DFT results

Within r²SCAN+rVV10, Sn<sub>2</sub>GeSSe<sub>5</sub> (space group Cm, no. 8) is found to have an enthalpy of mixing ΔH<sub>mix</sub> from the P31m end members Sn<sub>3</sub>SSe<sub>5</sub> and Ge<sub>3</sub>SSe<sub>5</sub> of 12.31 meV per atom.

An Ag atom occupying a Mg lattice site (site 2 of 5) in Mg<sub>14</sub>InSn (space group P4/mmm, no. 123) (1 in every 28 substituted) was studied in r²SCAN, where its lattice parameter along the a axis equals 6.299 Å, its cell length c equals 8.940 Å, its mean distance between the dopant and its 12 nearest neighbours equals 3.104 Å and its relative change in volume per atom equals -1.640 %.

Within SCAN+rVV10, a Br atom occupying a Cl lattice site (site 2 of 2) in SrTl<sub>2</sub>SnCl<sub>6</sub> (space group R3, no. 146) (1 in every 18 substituted) (remark: doubtful: it includes the strain energy of another functional's geometry) is found to have a substitution energy of 0.3 eV.

Within vdW-DF, a W atom occupying a Mo lattice site (site 1 of 2) in alpha-nickel molybdate (x_W = 25%) is found to have a calculated maximum gap around the Fermi energy of 1.232 eV and a calculated HOMO-LUMO gap of 1.232 eV. Experiment gives undoped NiMoO4 (C2/m) a band gap of 2.0 eV.

A neutral Te-on-Zn antisite defect (next to 1 Se and 3 Te) in Cd<sub>3</sub>Zn<sub>3</sub>SeTe<sub>5</sub> (space group P3m1, no. 156) (supercell size: 36 atoms) was studied in HSE06@PBE, where its calculated maximum gap around the Fermi energy equals 0.847 eV and its calculated HOMO-LUMO gap equals 0.847 eV.

Within PBEsol, a neutral Ga-on-Mg antisite defect (site 2 of 7) in Mg<sub>14</sub>GaSn (space group Amm2, no. 38) (32-atom supercell, elemental reference states) is found to have an energy of formation of -0.1 eV.

The (11-20) facet of Sr<sub>2</sub>CaAg<sub>3</sub> (space group P-3m1, no. 164) (d<sub>slab</sub> = 8.0 Å) was studied in r²SCAN+D3(BJ), where its surface formation energy equals 0.7 J m-2.

Within vdW-DF-cx, a neutral Pd vacancy (11-fold site) in SrPd<sub>6</sub>Sb<sub>4</sub> (space group P-6m2, no. 187) (33-atom supercell, elemental reference states) (remark: doubtful: it includes the strain energy of another functional's geometry) is found to have an energy of formation of 1.0 eV.

Within BEEF-vdW, an Ir atom occupying a Pd lattice site in Zr<sub>2</sub>Pd<sub>2</sub>InSb (space group I-42d, no. 122) (1 in every 8 substituted) (remark: doubtful: it includes the strain energy of another functional's geometry) is found to have a substitution energy of -0.1 eV.

A Hf atom occupying a Pb lattice site in pyrite-type lead(IV) oxide (space group Pa-3, no. 205) (1 in every 8 substituted) was studied in HSE06, where its calculated maximum gap around the Fermi energy equals 0.752 eV and its calculated HOMO-LUMO gap equals 0.752 eV. Experimentally, undoped PbO2 (β, P42/mnm) has an optical gap of 1.7 eV.

A neutral Ga-on-Al antisite defect in a sheet of GaAlS<sub>3</sub> (supercell size: 20 atoms) was studied in HSE12s, where its calculated maximum gap around the Fermi energy equals 3.430 eV and its calculated HOMO-LUMO gap equals 3.430 eV.

Within HSE06+D3, La<sub>2</sub>SeF<sub>2</sub>Cl<sub>2</sub> (space group R-3m, no. 166) is found to have a calculated smallest valence-to-conduction band gap at the same k-point of 3.736 eV and a directional harmonic mean hole mass ⟨1/m<sub>h</sub>*⟩⁻¹ of 0.899 m0.

Within LDA, the (100) facet of Ca<sub>3</sub>Cu<sub>4</sub>Ga<sub>4</sub> (space group I-43m, no. 217) (d<sub>slab</sub> = 11.2 Å) is found to have an E<sub>vac</sub> − E<sub>F</sub> of 4.4 eV.

The (0001) facet of Pt<sub>2</sub>Cu (space group R-3m, no. 166) (d<sub>slab</sub> = 13.2 Å) was studied in MEAM (force field), where its surface formation energy equals 1.2 J m-2.

Within HSE06, Ag<sub>7</sub>Cu<sub>3</sub> (space group Amm2, no. 38) is found to have a density of states N(E) averaged over approximately E<sub>F</sub> ± 0.2 eV of 0.230 states/eV per atom.

Sc<sub>2</sub>FeCo<sub>3</sub> (space group P6<sub>3</sub>/mmc, no. 194) was studied in PBEsol, where its aggregate shear-wave velocity V<sub>S</sub> equals 2.882 km s⁻¹ and its θ<sub>D</sub>^el equals 407.2 K.

Within r²SCAN, a neutral La vacancy (next to 1 As, 2 S and 3 Se) in La<sub>8</sub>AsSe<sub>4</sub>S<sub>3</sub> (space group R-3m, no. 166) (supercell size: 32 atoms) is found to have an average outward breathing displacement of the defect's nearest neighbours of 0.039 Å and a largest atomic shift in the host crystal of 0.097 Å.

Be substituting for Sn in rutile SnO2 (space group P42/mnm) (1 in 16) was studied in HSE06, where its substitution energy equals 4.1 eV.

Within r²SCAN, a Si atom occupying a vanadium lattice site in HfV<sub>2</sub>WO<sub>10</sub> (space group P4, no. 75) (1 in every 4 substituted) (remark: doubtful) is found to have a calculated maximum gap around the Fermi energy of 1.710 eV.

MgMnF4 (space group C2/c) was studied in PET-OMat-S (machine-learned potential), where its softest optical mode frequency at q = 0 (negative if unstable) equals 118.4 1/cm.

Within r²SCAN, Ba<sub>2</sub>Ca<sub>2</sub>P<sub>2</sub>O (space group I4/mmm, no. 139) is found to have a m<sub>e</sub>* of 0.26 m0.

Within SevenNet-0 (machine-learned potential), GdPtSi (space group I4<sub>1</sub>md, no. 109) is found to have an atomic volume of 21 Å^3/atom.

Within HSE06, In<sub>3</sub>Sn<sub>5</sub> (space group Pmmm, no. 47) is found to have a density of states N(E) averaged over approximately E<sub>F</sub> ± 0.4 eV of 0.468 states/eV per atom.

Within vdW-DF2, a neutral Hf vacancy (site 1 of 3) in Hf<sub>3</sub>WO<sub>8</sub> (space group P2, no. 3) (24-atom supercell, elemental reference states) (remark: doubtful: it includes the strain energy of another functional's geometry) is found to have an energy of formation of 3.9 eV.

Within r²SCAN, a neutral Hg-on-P antisite in Cs4HgP2 (space group R-3m) (28-atom cell) is found to have a total spin moment m<sub>s</sub> of the cell of 1 μ_B and a maximum local spin moment of 0.076 μ_B.

A S atom occupying a Br lattice site (site 2 of 3) in a sheet of AuAlClBr<sub>3</sub> (1 in every 18 substituted) was studied in PBEsol (remark: doubtful), where its conduction band minimum below the vacuum level equals 6.0 eV.

TaVMo<sub>2</sub>O<sub>11</sub> (space group R3m, no. 160) was studied in HSE03, where its calculated smallest valence-to-conduction band gap at the same k-point equals 2.343 eV.

Within r²SCAN, a Ta atom occupying a Ti lattice site (site 2 of 3) in MgTi<sub>5</sub>Ni<sub>6</sub> (space group C2/m, no. 12) (1 in every 10 substituted) is found to have a substitution energy of 0.6 eV.

Within LDA, Pd<sub>5</sub>SnSe<sub>2</sub> (space group I4/mmm, no. 139) (remark: doubtful: it includes the strain energy of another functional's geometry) is found to have an E<sub>form</sub> of -0.4 eV per atom.

Within PBEsol, the (100) facet of MgGa<sub>5</sub> (space group C2/m, no. 12) (d<sub>slab</sub> = 9.1 Å) is found to have an E<sub>vac</sub> − E<sub>F</sub> of 4.1 eV.

Within LDA, MgLi<sub>2</sub>SiS<sub>4</sub> (space group I-42m, no. 121) is found to have an E<sub>form</sub> of -1.3 eV per atom.

Zn substituting for Mo (site 1 of 2) in MoN (space group P31c) (1 in 24) was studied in HSE06 (remark: doubtful: the cells may differ in a second way, such as a distortion that only some of them made, so their differences needn't come from the stated change), where its substitution energy equals 1.9 eV.